Computed values

According to optB88-vdW//rev-vdW-DF2, dissociation of adsorbed cyclo[C(CHC)CHCHCHCHCH] into cyclo[C(CHC)CHCCHCHCH]* and H* on Ru(0001) (remark: the same calculation in rev-vdW-DF2 missed its lab check) has an activation energy from the adsorbed reactant of 0.93 eV.

At the rev-vdW-DF2 level, the reaction MoO2I2* → MoOI2* + O* on Mo(111) (remark: this method missed its lab check; a bond is so stretched that an adsorbate may be little more than its pieces; it probably has a faster way to split) shows an activation energy from the adsorbed reactant of 0.62 eV.

According to optB88-vdW//rev-vdW-DF2, RhF* → Rh* + F* on Si-precovered Rh(111) (15.9 Si/nm²) (cell cross-section 1.01 nm^2) (remark: the same calculation in rev-vdW-DF2 missed its lab check on clean surfaces' barriers) has an activation energy from the adsorbed reactant of 0.18 eV, an E$_{TS}$ − E(separately adsorbed products) of 0.86 eV and a ΔΔE_TS (covered − clean, each vs. gas phase) of -2.04 eV.

According to optB88-vdW//rev-vdW-DF2, the reaction MoOBr* → MoO* + Br* on Si-terminated tetragonal MoSi2(112) (remark: the same calculation in rev-vdW-DF2 missed its lab check) has an activation energy from the adsorbed reactant of 0.60 eV.

At the optB88-vdW//rev-vdW-DF2 level, TiCl$_3$* dissociation to TiCl$_2$* and Cl* on C54-phase TiSi$_2$(131) with mixed Si/Ti termination (indexed with a < b < c) (remark: the same calculation in rev-vdW-DF2 missed its lab check) shows an activation energy from the adsorbed reactant of 0.77 eV.

At the optB88-vdW//rev-vdW-DF2 level, the reaction AlH2(Me-amd)* → AlH(Me-amd)* + H* on Ir(111) (Me-amd: N,N'-dimethylacetamidinate) (remark: the same calculation in rev-vdW-DF2 missed its lab check; a bond is so stretched that an adsorbate may be little more than its pieces) shows an activation energy from the adsorbed reactant of 0.12 eV.

According to RPBE//rev-vdW-DF2, N$_2$(a) → 2 N(a), CoAl(110), Al/Co termination has an activation energy from the adsorbed reactant of 2.55 eV and a transition-state level on the energy profile, with the gas-phase reactant as zero of 2.05 eV.

According to r2SCAN+rVV10//rev-vdW-DF2, CH$_3$F(a) → CH$_3$(a) + F(a) on the Si-terminated (111) face of NiSi$_2$ (remark: the same calculation in rev-vdW-DF2 missed its lab check; a structure isn't fully relaxed) has an activation energy from the adsorbed reactant of 0.58 eV and a transition-state level on the energy profile, with the gas-phase reactant as zero of 0.40 eV.

At the RPBE//rev-vdW-DF2 level, the reaction NiH(tmeda)Cl* → Ni(tmeda)Cl* + H* on Al/Ni-terminated NiAl(110) (tmeda: tetramethylethylenediamine) (remark: further bonds break past the saddle) shows an activation energy from the adsorbed reactant of 0.55 eV.